DFT results

compound, space group, system, theory, remark, result
GaAl4As5 (gallium aluminum arsenide), I-4m2, -, r2SCAN, doubtful, CBM effective mass 0.33 mₑ
Pt2AuCu2Pd3, C2/m, +3.6% uniaxial strain along [010], PBEsol, -, mean density of states in a window of roughly ±0.2 eV centred on E_F 0.827 states/eV per atom; total energy per atom referenced to zero strain 7.001 meV/atom; uniaxial tensile stress (negative in compression) 4.793 GPa
CdCr2VO6, R3, +2% uniaxial strain along [11-20], MACE-MPA-0 (machine-learned potential), -, total energy per atom referenced to zero strain 2.560 meV/atom; uniaxial tensile stress (negative in compression) 3.734 GPa
Pd-Ni-Au compound Pd3NiAu2, P4/mmm, -, PBEsol, -, min. optical phonon freq. at Γ (imag. as negative) 63.15 cm⁻¹
SnSc6Te10 (tin scandium telluride), R-3m, -, rVV10, -, cell volume per atom 31.0 Å3/atom
Cu2CdSiS2Se2, C2, applied [100]–[010] shear of +1.5%, PBE0, -, calculated VBM–CBM gap 2.56 eV
stannite Cu2ZnSiTe4, -, "+2.4% (001) biaxial strain, out-of-plane dimension fixed", PBEsol, -, total energy per atom referenced to zero strain 10.99 meV/atom; half-trace of the in-plane stress tensor (compression negative) 2.745 GPa
BaFePdP2 (barium iron palladium phosphide), F222, with the lattice vectors of BaFeNiP2, BLYP, -, mean density of states in a window of roughly ±0.4 eV centred on E_F 0.758 states/eV per atom
dicalcium aluminate, Ima2, at p = 4 GPa, PBEsol, -, cell volume per atom 11.0 Å3/atom
Mg3Cu2Hg2P4 (magnesium copper mercury phosphide), P-3m1, -, PBEsol, -, mean density of states in a window of roughly ±0.4 eV centred on E_F 0.177 states/eV per atom
C10H12O8, P-1, at p = 1 GPa, r2SCAN50, -, calculated direct band gap 7.811 eV
Ba-Pt-Sn-Bi compound Ba2Pt4Sn3Bi, P-4m2, -, MS1, -, cell volume per atom 24.4 Å3/atom
Ir-Cu-Al compound Ir2Cu3Al3, P3m1, "+1.5% (0001) biaxial strain, out-of-plane dimension fixed", AM05+SOC, -, mean density of states in a window of roughly ±0.2 eV centred on E_F 0.333 states/eV per atom
InAl2GaAs2Bi2, Cm, -, mBJ, -, onset energy of strong light absorption (abs. coeff. 10/μm) 1.849 eV; reflectivity at 589 nm 39.37 %; refractive index at 589 nm 4.182; imaginary refractive index (589 nm) 0.856; refractive index at 193 nm 1.052; imaginary refractive index (193 nm) 2.329
W4Se5Te3, P3m1, -, rev-vdW-DF2, -, ΔH_f -0.34 eV/atom
Ti3VS3Se5, P3m1, -, BEEF-vdW, -, mean density of states in a window of roughly ±0.4 eV centred on E_F 0.481 states/eV per atom; near-E_F spin polarization -5.82 %; largest local spin magnetic moment μ_spin 1.023 μ_B
Ti3Pd5, P4/mmm, at 20 GPa, r2SCAN+SOC, -, mean density of states in a window of roughly ±0.2 eV centred on E_F 0.578 states/eV per atom
C14H14N4O6, P-1, uniaxial strain ∥ [100]: -1.5%, r2SCAN+rVV10, -, calculated direct band gap 2.241 eV
Ti2Pt3S5Se5, P3m1, -, HSE06+D3(BJ), doubtful: it includes the strain energy of another functional's geometry, ΔH_f -0.82 eV/atom
Mg5Co6Al, Immm, -, r2SCAN+rVV10, -, cell volume per atom 14.2 Å3/atom
Mg-Zr-Mo compound MgZr2Mo, P4/mmm, -, MN12-SX, -, calculated VBM–CBM gap 0.00 eV
Mo3Co3Cu, R3m, -, SevenNet-0 (machine-learned potential), -, bulk modulus K 171 GPa
Ti5Ru3, Im-3m, -, HSE06, -, cell volume per atom 14.9 Å3/atom
SrRh2SiGe, Cm, -, r2SCAN, -, mass density 7.054 g/cc; average nearest-neighbor distance 2.557 angstrom; unit cell dimension a 10.76 angstrom; b-axis length 5.870 angstrom; unit cell dimension c 10.33 angstrom; cell angle beta (conventional cell) 121.4 °